Computed values

When In3GaBi4 (P-43m) is calculated with PBEsol, the average volume per atom is 36.4 Å3/atom.

When MgInAlO4 (R3m) (at 3 GPa) is calculated with RPBE, the hole effective mass (harmonic mean over directions) is 2.563 m_0.

We ran HSEsol on a 2D sheet of ScSb3SeTe5 (remark: doubtful) and found that its ionization energy is 5.47 eV.

When AuSbSe2 (R3m) is calculated with PBEsol, the D(E) averaged from about 0.2 eV below to about 0.2 eV above EF is 0.565 states/eV per atom and the Fermi-surface average of vF is 7.075 10⁵ m/s.